Calculated properties

Compound; Symmetry; Case; lab value; Functional; Remark; Result
Cd3Hg3Zn2Se8; Cmm2; -; -; PET-OMat-S (machine-learned potential); -; lowest ω_opt(Γ) (< 0 if imaginary) 22.10 cm⁻¹
Cs2SiF6 (cesium hexafluorosilicate); Fm-3m; lattice fixed to that of Rb2SiF6; -; DFT (PBE); doubtful; lowest ω_opt(Γ) (< 0 if imaginary) 78.71 cm⁻¹
ordered Si0.375Ge0.625; P-43m; -; -; DFT (PBE); -; lowest ω_opt(Γ) (< 0 if imaginary) 87.02 cm⁻¹
MoS2 (molybdenum disulfide); -; nanosheet, +1.5% uniaxial strain along the shortest lattice vector; -; non-SCC DFTB+LJ (tight binding); -; lowest ω_opt(Γ) (< 0 if imaginary) 478.6 cm⁻¹
PbSnSbCl; R3m; +2% biaxial strain in the (0001) plane; -; DFT (PBEsol); -; lowest ω_opt(Γ) (< 0 if imaginary) 52.36 cm⁻¹
MgGeN2; R-3m; -; -; DFT (PBE); -; "lowest ω_opt(Γ) (< 0 if imaginary) 202.8 cm⁻¹; ⟨ε∞⟩ 6.380; long-wavelength refractive index n∞ averaged over polarisation directions 2.526; double refraction (ne − no) -0.220"
YInN2; P4/mmm; -; -; DFT-LDA; -; lowest ω_opt(Γ) (< 0 if imaginary) 120.7 cm⁻¹
Zn4STe2Se; Pmm2; -; -; MACE-MPA-0 (machine-learned potential); -; lowest ω_opt(Γ) (< 0 if imaginary) 50.93 cm⁻¹
ScBN2; P4/mmm; -; -; DFT-LDA; -; lowest ω_opt(Γ) (< 0 if imaginary) -752.5 cm⁻¹
ordered Hf0.5Zr0.5O2; P-4m2; +0.8% uniaxial deformation along [001]; -; DFT (PBEsol); -; "lowest ω_opt(Γ) (< 0 if imaginary) 91.66 cm⁻¹; ⟨ε∞⟩ 5.347"
TaIr3; Pm-3m; lattice fixed to that of CrIr3; -; DFT (PBEsol); -; lowest ω_opt(Γ) (< 0 if imaginary) 164.2 cm⁻¹
CeO2 (ceria); I4_1/amd; -; CeO2 (fluorite, Fm-3m): electronic permittivity 5.31; DFT-LDA; -; "lowest ω_opt(Γ) (< 0 if imaginary) 111.1 cm⁻¹; ⟨ε∞⟩ 5.774"
Bi2Te3 (bismuth telluride); R-3m; ε_biax = +1.6% in the (0001) plane, all other strains zero; -; DFT-LDA; -; lowest ω_opt(Γ) (< 0 if imaginary) 41.19 cm⁻¹
CaHgBiF; P4/nmm; -; -; PET-MAD-S 1.6 (machine-learned potential); doubtful: it relaxed to a cell whose proportions differ from the given one's by over 8%; lowest ω_opt(Γ) (< 0 if imaginary) -36.19 cm⁻¹
YSc2InN4; I4/mmm; -; -; DFT (PBEsol); -; lowest ω_opt(Γ) (< 0 if imaginary) 116.4 cm⁻¹
ordered Sn0.125Si0.875; Amm2; biaxial ε∥ = +2%, (001) plane; -; DFT (PBEsol); doubtful: differences from other cells or methods may come from unequal k-meshes, smearings or other settings; lowest ω_opt(Γ) (< 0 if imaginary) 58.41 cm⁻¹